Computed values

[optB88-vdW//rev-vdW-DF2] reaction cyclo[CCCHCHCH]* → CCHCHCHC* on Mo(110) precovered with 10.7 O per nm², simulation cell of 1.12 nm² in the surface plane (remark: the same calculation in rev-vdW-DF2 missed its lab check on clean surfaces' barriers; the layer rearranges into a higher form than its reference, and a lower one may exist; the layer has a lower arrangement that the search missed): reverse activation barrier from the adsorbed product = 0.96 eV